Calculated properties

## Ta(110) (clean surface), surface Ta atom (bonded to 10 Ta, and to Cl of the adsorbate; level with the adsorbate-free surface's top heavy atom; one of 5 alike) beside the adsorbed product of the step SiH2Cl* → SiH2* + Cl* (earlier: SiH2Cl2 dissociates at its bond to Cl), coverage 0.81 per nm²
r2SCAN ΔSCF on r2SCAN+rVV10 geometries results
remark: its lab check passed, but had no case like this; the product may have lower forms
Ta 4f7/2 binding energy (referenced to the Fermi level, calibrated to one measured line): 22.10 eV
Ta 4f7/2 binding energy shift relative to the substrate peak: 0.53 eV
Ta 4f7/2 initial-state shift vs. the substrate line: 0.63 eV
final-state contribution to the Ta 4f7/2 core-level shift relative to the substrate peak: -0.10 eV